[r2SCAN+rVV10] cubic SrTiO3 (110) with a double perovskite Ca3WO6 (001) overlayer, coincidence cell 2: work of separation = 1.54 J/m², shortest distance across = 1.87 Å, interface dipole = -2.20 eV
[r2SCAN+rVV10] fcc Cu (100) with a hexagonal MgB2 (10-10) overlayer, coincidence cell 4: work of separation = 3.26 J/m², shortest distance across = 1.96 Å, contact potential = 0.0456 eV
[r2SCAN+rVV10] Pnma MoO3(100) on F-43m ZnTe(110), fit 2: work of separation = 0.204 J/m², shortest distance across = 2.70 Å, interface dipole = 1.48 eV
[r2SCAN+rVV10] I-42d CaGeN2(100) on Fddd Sc2S3(001): work of separation = 1.63 J/m², shortest distance across = 1.99 Å, interface dipole = -0.111 eV
[r2SCAN+rVV10] ferroelectric orthorhombic ZrO2 (210) with a tetragonal TaO2 (101) overlayer, coincidence cell 2 (remark: this method failed a lab check: work of separation): work of separation = 2.24 J/m²
[r2SCAN+rVV10] tetragonal TlInSe2 (100) with a fcc Ag (110) overlayer, coincidence cell 4 (remark: this method failed a lab check: work of separation): work of separation = 0.723 J/m²
[r2SCAN+rVV10] TiN(001) on ZrO2(210) (polar orthorhombic hafnia structure) (remark: this method failed a lab check: a work of adhesion's change between two substrates): work of separation = 1.17 J/m², work of adhesion (at most twice the metal's surface energy) = 1.17 J/m², contact angle = 110 degrees
[r2SCAN+rVV10] Au(111) on MgAl2O4(001) (spinel structure) (remark: this method failed a lab check: a work of adhesion's change between two substrates): work of separation = 0.680 J/m², work of adhesion (at most twice the metal's surface energy) = 0.682 J/m², contact angle = 116 degrees
[r2SCAN+rVV10] Fm-3m Ir(111) on Fm-3m Rh(111): work of separation = 5.68 J/m², shortest distance across = 2.68 Å, contact potential = 0.407 eV
[r2SCAN+rVV10] Fm-3m Ar(100) on Fm-3m PrN(100), fit 2: work of separation = 0.136 J/m², shortest distance across = 3.39 Å, interface dipole = -0.624 eV
[r2SCAN+rVV10] cubic BaF2 (111) with a hexagonal Zr (0001) overlayer, coincidence cell 2 (remark: this method failed a lab check: work of separation): work of separation = 0.776 J/m²
[r2SCAN+rVV10] hexagonal Pr (0001) with an anti-ThCr2Si2-type La2BiO2 (103) overlayer: work of separation = 1.42 J/m², shortest distance across = 2.29 Å, contact potential = 0.0682 eV
[r2SCAN+rVV10] hexagonal Mg (0001) with a cubic V3Sn (100) overlayer: work of separation = 1.76 J/m², shortest distance across = 2.74 Å, contact potential = 0.508 eV
[r2SCAN+rVV10] tetragonal CaHCl (001) with an orthorhombic AlInN2 (010) [wurtzite (10-10)] overlayer, coincidence cell 2: work of separation = 0.331 J/m², shortest distance across = 2.98 Å, interface dipole = 0.326 eV
[r2SCAN+rVV10] hexagonal Zr (10-11) with a hexagonal NbSe2 (0001) overlayer: work of separation = 3.05 J/m², shortest distance across = 2.68 Å, contact potential = 1.97 eV
[r2SCAN+rVV10] cubic GaAs (110) with an orthorhombic CaCl2 (100) overlayer, coincidence cell 2: work of separation = 0.403 J/m², shortest distance across = 2.32 Å, interface dipole = 0.455 eV
[r2SCAN+rVV10] Pnma BaCO3(100) on P63/mmc InSe(0001): work of separation = 0.237 J/m², shortest distance across = 3.04 Å, interface dipole = 0.0319 eV
[r2SCAN+rVV10] hexagonal HfB2 (10-11) with a CaCu5-type YCo5 (11-21) overlayer: work of separation = 4.02 J/m², shortest distance across = 2.02 Å, contact potential = -0.171 eV
[r2SCAN+rVV10] Pm-3m RuAl(100) on I-42m Cu2ZnSiTe4(001) (remark: this method failed a lab check: work of separation): work of separation = 2.89 J/m²
[r2SCAN+rVV10] cubic PbTiO3 (110) with a rhombohedral AlF3 (10-14) overlayer: work of separation = 1.17 J/m², shortest distance across = 1.77 Å, interface dipole = 4.73 eV
[r2SCAN+rVV10] tetragonal CaO2 (001) with a hexagonal MoS2 (0001) overlayer: work of separation = 0.357 J/m², shortest distance across = 2.96 Å, interface dipole = 0.265 eV
[r2SCAN+rVV10] TiSi2 (001) [Fddd] with a hexagonal Tm (0001) overlayer: work of separation = 3.13 J/m², shortest distance across = 2.68 Å, contact potential = -0.268 eV
[r2SCAN+rVV10] monoclinic LaNbO4 (110) with a trigonal SnSe2 (0001) overlayer, coincidence cell 3: work of separation = 0.343 J/m², shortest distance across = 3.01 Å, interface dipole = 0.383 eV
[r2SCAN+rVV10] cubic InSb (110) with a fcc Pt (110) overlayer (remark: this method failed a lab check: work of separation): work of separation = 2.77 J/m²